Calculations on MgZrPdAg in F-43m with PET-OMat-S (machine-learned potential) (remark: without LO-TO splitting) yield an ω_max(Γ) of 233 cm^-1.
Calculations on YHf4Mn5 in No. 123 with DFT-PBEsol yield a N(E) within ~0.2 eV of EF of 1.175 states/eV per atom, a degree of spin polarisation around EF of -70.42 % and a largest single-site spin moment (m_max) of 1.532 Bohr magnetons.
Calculations on Fe4SiGe3 in No. 8 (no spin) with rMS-RPBEl yield a N(E) within ~0.4 eV of EF of 1.088 states/eV per atom.
Calculations on NbNi2Al in P4/mmm (on the lattice of NbPd2Al) with DFT-r2SCAN yield a N(E) within ~0.2 eV of EF of 0.844 states/eV per atom, a Fermi velocity averaged over the Fermi surface of 3.761 10⁵ m/s, a polycrystalline shear modulus in the Voigt-Reuss-Hill approximation of 50.81 GPa, an aggregate Young's modulus Y (VRH) of 127.6 GPa, an elastic stiffness c11 of 161.2 GPa and an elastic stiffness c12 of 51.45 GPa.
Calculations on Cs2AlGaC4O12 in No. 2 with mBJ yield a threshold energy for strong absorption (10 per micrometer) of 7.350 eV, a spectral reflectance at 589 nm of 4.714 %, an optical constant n at 589 nm of 1.555, an extinction coefficient κ (λ = 589 nm) of 0.000, an optical constant n at 193 nm of 1.744 and an extinction coefficient κ (λ = 193 nm) of 0.001.
Calculations on CdHg3S4 in R3m with DFT-r2SCAN yield a polycrystalline shear modulus in the Voigt-Reuss-Hill approximation of 15.18 GPa, an aggregate Young's modulus Y (VRH) of 41.97 GPa, an elastic stiffness c11 of 85.68 GPa, an elastic stiffness c12 of 49.34 GPa, an elastic stiffness c13 of 43.38 GPa and an elastic stiffness c33 of 89.95 GPa.
With DFT-PBEsol, we obtain for TaRhCu4 in No. 216 a Poisson's ratio νH in the Hill approximation of 0.316, a speed of sound (longitudinal, polycrystalline) of 5.356 km/s, a transverse sound velocity vt of the polycrystalline aggregate of 2.777 km/s and a θD from elastic constants of 399.5 K.
With DFT-r2SCAN, we obtain for Pt3O8 in No. 148 an atomic volume of 10.7 A^3/atom.
Calculations on C4Te6 in P21/c (at 2 GPa) with r²SCAN+D3(BJ) yield an atomic volume of 24.3 A^3/atom.
With DFT-PBEsol, we obtain for KB6 in Pm-3m a N(E) within ~0.2 eV of EF of 0.255 states/eV per atom, a polycrystalline shear modulus in the Voigt-Reuss-Hill approximation of 102.1 GPa, an aggregate Young's modulus Y (VRH) of 245.5 GPa, an elastic stiffness c11 of 335.1 GPa, an elastic stiffness c12 of 38.72 GPa and an elastic stiffness c44 of 79.25 GPa.
With DFT-PBEsol, we obtain for ThCr2Si2-type SmCo2P2 (-0.8% uniaxial strain along [001]) a magnetization M of 1.35 Bohr magnetons per atom.
Calculations on Nb3WFe2 in No. 123 with DFT-PBEsol yield a magnetization M of 0.27 Bohr magnetons per atom.
Calculations on Al2SbAs in P-6m2 with DFT-PBEsol yield a ΔHf of -0.11 eV atom⁻¹.
Calculations on LiH2I in No. 11 (-0.75% biaxial strain in the (001) plane) with r²SCAN+D3(BJ) yield an atomic volume of 18.8 A^3/atom.
Calculations on Li3PSe4 in No. 31 (-0.8% biaxial strain in the (010) plane) with rMS-RPBEl (remark: doubtful) yield a conduction-band effective mass of 0.70 m_e.
With DFT-r2SCAN, we obtain for Y2Sn in No. 129 a bulk modulus K of 60 GPa.
Calculations on Mg4Ta2O9 in No. 143 with DFT-PBEsol yield a density ρ of 6.063 g/cm3, an average nearest-neighbor distance ⟨dNN⟩ of 1.947 Å, a lattice constant a of 5.183 Å and a c-axis length of 14.20 Å.
Calculations on MgScTi4Ni6 in No. 139 (-0.8% uniaxial strain along [110]) with DFT-PBEsol yield a N(E) within ~0.4 eV of EF of 1.040 states/eV per atom, a ΔE vs. the undeformed cell of 0.284 meV per atom and an axial stress under uniaxial loading (tensile positive) of -0.676 GPa.
Calculations on Mn5Ni in No. 38 with DFT (LDA) yield a N(E) within ~0.2 eV of EF of 1.301 states/eV per atom.
With revTPSS, we obtain for CsMg2Cd2As3 in No. 47 a computed bandgap energy of 0.78 eV.
With r²SCAN+D3(BJ), we obtain for C8H6N2O2Se4 in P-1 (+1.6% biaxial strain in the (100) plane, other dimensions held) an average nearest-neighbor distance ⟨dNN⟩ of 1.320 Å, a smallest first-neighbour distance of nitrogen of 1.359 Å and a largest N–ligand distance in the first coordination shell of 1.457 Å.
Calculations on AgZnGaSe3 in Cm (+1% uniaxial strain along [010]) with DFT-HSE06 yield a computed min. direct gap of 1.092 eV, a ΔE vs. the undeformed cell of 0.472 meV per atom and an axial stress under uniaxial loading (tensile positive) of 0.617 GPa.
Calculations on CoPtPdSi3 in No. 99 (at 10 GPa) with PET-OMat-S (machine-learned potential) yield an atomic volume of 12.5 A^3/atom.
With DD-RSH-CAM, we obtain for Cs2H2SSe in No. 2 (P-1 order with 100% unlike pairs) a computed bandgap energy of 5.44 eV.
Calculations on Hg3ZnS2Te2 in No. 156 with DFT-PBEsol yield an elastic stiffness c44 of 12.11 GPa, a Poisson's ratio νH in the Hill approximation of 0.364, a speed of sound (longitudinal, polycrystalline) of 3.132 km/s, a transverse sound velocity vt of the polycrystalline aggregate of 1.446 km/s and a θD from elastic constants of 159.3 K.
Calculations on Ba2SrTa2O8 in No. 166 (on the lattice of Ba2SrV2O8) with DFT-HSE06 yield a computed min. direct gap of 6.215 eV and a directionally averaged hole effective mass (harmonic mean) of 2.330 m_e.
With r²SCAN+D3(BJ), we obtain for F in No. 69 (at 2 GPa) (remark: doubtful) a directionally averaged hole effective mass (harmonic mean) of 2.512 m_e.
Calculations on MgZn4S3Te2 in R3m with DFT-HSE06 yield a computed min. direct gap of 1.302 eV.
With SevenNet-0 (machine-learned potential), we obtain for Cu6Se in No. 166 (remark: doubtful: it relaxed to a cell whose proportions differ from the given one's by over 8%) an elastic stiffness c11 of 154.2 GPa, an elastic stiffness c12 of 106.0 GPa, an elastic stiffness c13 of 75.11 GPa, an elastic stiffness c33 of 104.1 GPa and an elastic stiffness c44 of 3.95 GPa.
Calculations on Hf8Si in No. 139 with DFT (LDA) yield a computed bandgap energy of 0.00 eV.
With DFT-PBEsol, we obtain for Ga8Te3Se in No. 38 a N(E) within ~0.4 eV of EF of 0.298 states/eV per atom.
Calculations on TaP in No. 109 (-3% biaxial strain in the (100) plane) with DFT-r2SCAN yield a spectral reflectance at 589 nm of 49.33 %, an optical constant n at 589 nm of 4.289, an optical constant n at 193 nm of 2.668 and an extinction coefficient κ (λ = 193 nm) of 2.506.